Simulation summary

[r2SCAN+rVV10] MFM capacitor of tetragonal (P4mm) KNbO3 (001) with its TiN(001) top and bottom electrodes shorted, 17 cation planes thick, ending in KO, rock-salt TiN strained to fit the film, abrupt single-domain model, polarity named as it started, at the interface that the polarization points away from (remark: not checked against measurements; the electrode is strained by up to 6.0%; the film lost most of its polarization as it relaxed): number of contacts per unit area between film O and electrode Ti atoms = 6.3 per nm², minimum distance between O in the film and Ti in the electrode = 1.76 Å, mean separation of film O and electrode Ti atoms in contact across the interface = 1.76 Å, number of contacts per unit area between film K and electrode Ti atoms = 31.7 per nm², minimum distance between K in the film and Ti in the electrode = 3.03 Å, mean separation of film K and electrode Ti atoms in contact across the interface = 3.43 Å
[r2SCAN+rVV10] shorted metal-ferroelectric-metal structure of Pca2_1 Hf0.5Zr0.5O2(001) with Ti-terminated TiN(111) as top and bottom electrodes, 8 cation planes thick, ordered alloy, rock-salt TiN strained to fit the film, abrupt single-domain model, polarization counted from cubic fluorite, with 1/6 O added for each outermost cation at its top interface, polarized toward the top interface, at the interface that the polarization points away from (remark: not checked against measurements): number of contacts per unit area between film O and electrode Ti atoms = 22.7 per nm², minimum distance between O in the film and Ti in the electrode = 2.07 Å, mean separation of film O and electrode Ti atoms in contact across the interface = 2.16 Å, number of contacts per unit area between film Zr and electrode Ti atoms = 12.6 per nm², minimum distance between Zr in the film and Ti in the electrode = 2.90 Å, mean separation of film Zr and electrode Ti atoms in contact across the interface = 3.41 Å
[r2SCAN+rVV10] short-circuited capacitor of tetragonal P42/nmc ZrO2(100) with Ti-terminated TiN(111) electrodes, 8 cation planes thick, clamped to the polar phase's lattice, pseudocubic indices, fourfold axis in the plane along the polar phase's long axis, rock-salt TiN strained to fit the film, abrupt single-domain model, at the wider of its two interfaces (remark: not checked against measurements): number of contacts per unit area between film O and electrode Ti atoms = 22.5 per nm², minimum distance between O in the film and Ti in the electrode = 2.09 Å, mean separation of film O and electrode Ti atoms in contact across the interface = 2.17 Å, number of contacts per unit area between film Zr and electrode Ti atoms = 26.3 per nm², minimum distance between Zr in the film and Ti in the electrode = 2.86 Å, mean separation of film Zr and electrode Ti atoms in contact across the interface = 3.35 Å